Crystal, Symmetry, Functional, Remark, Computed electronic band gap [eV]
C12H32N2O9, C2, hybrid DFT (HSE06), -, 6.78
BaIn2CrF8, P-1, hybrid DFT (HSE06), -, 3.67
BaMn2Sn2, I4/mmm, hybrid DFT (HSE06), -, 0.00
BaSr2PbF8, I4/mmm, hybrid DFT (HSE06), -, 6.78
Sc4RuRh3, Pmmm, DFT (r2SCAN), -, 0.00
In2GeF6, Fm-3m, hybrid DFT (HSE06), -, 4.50
NaOs(PO4)2, C2/m, hybrid DFT (HSE06), -, 2.34
Na3LiAg4F8, C2/m, hybrid DFT (HSE06), -, 3.23
CuV3O8, P-1, hybrid DFT (HSE06), -, 2.40
Tl2Co3F8, C2/m, hybrid DFT (HSE06), -, 4.20
Ni4AlSi, Pmc2_1, DFT (r2SCAN), -, 0.00
Ta3SnB2, P63/mmc, DFT (r2SCAN), -, 0.00
SmMn6Ge6, P6/mmm, DFT (r2SCAN), 4f levels left out, 0.00
La20Cu9O40, P-1, DFT (r2SCAN), -, 0.28
KScHBP2O9, P-1, DFT (r2SCAN), -, 5.59
C11H8Br3HgN3O, C2/m, hybrid DFT (HSE06), -, 2.81
Rb2Cd2Te2Se, C2/m, r2SCAN+rVV10, -, 1.80
NiRuAs, P2_1/m, DFT (r2SCAN), -, 0.00
Zn4P6N12S, I-43m, GW (G₀W₀@r2SCAN), -, 6.26
Sr4UN4, C2/m, hybrid DFT (HSE06), -, 0.00
LiCaYBr6, P-31c, hybrid DFT (HSE06), -, 5.21
CsK3Na2Bi2, P3m1, hybrid DFT (HSE06), -, 0.44
C2H8Hg3NSb3Se8, Aem2, hybrid DFT (HSE06), -, 2.47
Rb2MgMnCl6, R-3m, hybrid DFT (HSE06), -, 5.30
LiCo2O4, P2/m, r2SCAN+U, -, 1.41
KTl2CeBr6, P2_1/c, r2SCAN+U, -, 2.15
CaSn4, Cmcm, DFT (r2SCAN), -, 0.00
C7H6N2O5, Cc, hybrid DFT (HSE06), -, 3.69
CaCoO3, P2_1/m, hybrid DFT (HSE06), -, 2.13
Rb2CaCeO4, P2/m, hybrid DFT (HSE06), -, 4.06
Eu2O(OH)2, P-3m1, hybrid DFT (HSE06), -, 1.29
In6TeO12, R-3, GW (G₀W₀@r2SCAN), -, 3.20